DFT results

TiMo₃S₂Te₆ (P3m1, #156), at 3 GPa; rev-vdW-DF2; V/N: 22.3 Å³/atom
K₄Sn₄As₂BiSb (I4mm, #107); r2SCAN+SOC; V/N: 35.9 Å³/atom
skippenite (Bi₂Se₂Te) (R3̄m, #166), +3.6% uniaxial strain along [0001], other dimensions held; rev-vdW-DF2 (remark: doubtful: two programs disagree under rev-vdW-DF2); orientationally averaged effective hole mass (harmonic average): 0.318 m_0
RbAuC₂ (P4/mmm, #123); SOGGA11 (remark: doubtful: it relaxed to a cell whose proportions differ from the given one's by over 8%); G_Hill: 12.46 GPa; Hill-averaged Young's modulus: 32.13 GPa; single-crystal elastic constant C11: 21.90 GPa; single-crystal elastic constant C12: 6.28 GPa; single-crystal elastic constant C13: 1.39 GPa